DFT results

Si4O5N2 on Si(001), Si atom (bonded to 1 O at 1.64 Å, 2 N at 1.77 to 1.79 Å and 1 Si at 2.56 Å; 1.4 Å from the defect's centre; 2.0 Å into the amorphous Si4O5N2 from the interface) at an O vacancy (charge 0; 2.7 Å into the amorphous Si4O5N2 from the interface) in a stack by r2SCAN ΔSCF on HSE06 geometries (remark: atoms' shifts narrowly missed their lab check; one small model of the interface; the frozen core made Si's shifts 12% too large in test molecules) -> change in the same atom's Si 2p binding energy on introducing the defect -0.48 eV
the gas-phase ligand exchange MoCl5 + SiH(CH3)3 → MoHCl4 + SiCl(CH3)3 by PW6B95-D3(BJ)//ωB97X-D3(BJ) (remark: not checked against measurements) -> heat of reaction ΔH at 298 K -52.8 kJ/mol